ordered Cs0.5K0.5S (Imm2) by PBEsol (remark: doubtful: two programs disagree under PBEsol) → hole mass (harmonic mean over directions) 2.279 m_e
Ga1 La1 O1 Te2 (Pca21) by r²SCAN → hole mass (harmonic mean over directions) 0.546 m_e
I1 Na1 O6 Ra2 (Fm-3m) by WC (remark: doubtful) → hole mass (harmonic mean over directions) 2.365 m_e
N3 Sc1 W1 (Pmc21) by PBEsol → hole mass (harmonic mean over directions) 0.837 m_e, shear modulus (Hill average) 70.71 GPa, Young's modulus (Hill average) 188.4 GPa, Poisson's ratio (Hill average) 0.332, longitudinal speed of sound in a polycrystal 6.039 km/s
Ca1 O6 Zn5 (P31m) by LDA → hole mass (harmonic mean over directions) 0.907 m_e
rock-salt AgCl (Fm-3m) by LDA → hole mass (harmonic mean over directions) 0.579 m_e
Cs1 Fr1 H2 Pt1 (Cmcm) by PBEsol (remark: doubtful) → hole mass (harmonic mean over directions) 1.006 m_e
Ge2 Hf1 O8 Zr1 (Cm) by rev-vdW-DF2 → hole mass (harmonic mean over directions) 3.583 m_e
Ge1 O4 Ti1 (I-4m2), +2.4% equibiaxial strain in (001) by PBEsol+SOC → hole mass (harmonic mean over directions) 1.709 m_e
Pb2Zn3Se3Te2 (R3m) by vdW-DF3-opt2 → hole mass (harmonic mean over directions) 0.321 m_e
ordered HfS0.5Se1.5 (Pm) by rev-vdW-DF2 → hole mass (harmonic mean over directions) 0.277 m_e
SrSnF6 (R-3) by HSE06 (remark: doubtful) → hole mass (harmonic mean over directions) 6.029 m_e
Al1 Lu1 Nb2 O8 (Cm) by WC (remark: doubtful) → hole mass (harmonic mean over directions) 4.746 m_e
Cl3 I1 Pt1 (C2/m) by r2SCAN+D3(BJ) → hole mass (harmonic mean over directions) 1.249 m_e, shear modulus (Hill average) 8.38 GPa, Young's modulus (Hill average) 22.86 GPa, Poisson's ratio (Hill average) 0.363
K1 Na1 O6 Ta2 (Fm-3m) by MGGAC (remark: doubtful) → hole mass (harmonic mean over directions) 1.530 m_e
Mg6 S5 Se1 (P-3m1) by PBEsol → hole mass (harmonic mean over directions) 0.504 m_e, shear modulus (Hill average) 52.68 GPa, Young's modulus (Hill average) 128.2 GPa, elastic constant C11 145.6 GPa, elastic constant C12 40.53 GPa
Ba2LaAuO6 (Fm-3m) by PBEsol (remark: doubtful) → hole mass (harmonic mean over directions) 2.274 m_e
F1 I2 K1 Sn1 (P21/m) by r2SCAN+D3(BJ) → hole mass (harmonic mean over directions) 1.102 m_e
I5 K2 P1 (I4mm) by mBEEF → hole mass (harmonic mean over directions) 2.198 m_e
As2 Cs1 Cu3 K2 (R-3m) by r2SCAN+rVV10 → hole mass (harmonic mean over directions) 0.649 m_e, energy of mixing from K3Cu3As2 and Cs3Cu3As2 in the R-3m structure -21.15 meV/atom
As1 Br1 Se1 (P3m1) by LDA → hole mass (harmonic mean over directions) 0.662 m_e
Ge1 Pd1 S4 (P2/m) by optPBE-vdW → hole mass (harmonic mean over directions) 0.801 m_e
Al4 As2 P1 Sb1 (I-4) by PBEsol → hole mass (harmonic mean over directions) 0.247 m_e, shear modulus (Hill average) 37.61 GPa, Young's modulus (Hill average) 95.66 GPa, elastic constant C11 104.4 GPa, elastic constant C12 52.64 GPa, elastic constant C13 52.80 GPa
O3 Sb1 Y1 (R3m) by SCAN+rVV10 (remark: doubtful) → hole mass (harmonic mean over directions) 2.110 m_e
As2 Co2 Hf1 Zr1 (P-4m2) by PBEsol → hole mass (harmonic mean over directions) 1.183 m_e, shear modulus (Hill average) 90.09 GPa, Young's modulus (Hill average) 229.7 GPa, elastic constant C11 288.2 GPa, elastic constant C12 116.7 GPa
Ag1 Lu1 S3 Sr1 (Cmcm) by r2SCAN+D4 → hole mass (harmonic mean over directions) 0.616 m_e
Ba1 Ca1 Mo2 O8 (I-4) by r²SCAN (remark: doubtful) → hole mass (harmonic mean over directions) 2.553 m_e
Cd2 Hg1 Te6 Zn3 (P3m1) by PBEsol → hole mass (harmonic mean over directions) 0.117 m_e, shear modulus (Hill average) 17.79 GPa, Young's modulus (Hill average) 47.14 GPa, elastic constant C11 71.08 GPa, elastic constant C12 31.68 GPa
KMgAuSe2 (P2/c) by MS1 (remark: doubtful) → hole mass (harmonic mean over directions) 0.998 m_e
AgAlSnTe2S2 (C2) by LDA (remark: doubtful) → hole mass (harmonic mean over directions) 0.725 m_e
AgNb3O8 (C2/c) by r²SCAN → hole mass (harmonic mean over directions) 2.037 m_e
Rb2ZrCl2I4 (C2/m) by PBEsol (remark: doubtful) → hole mass (harmonic mean over directions) 1.188 m_e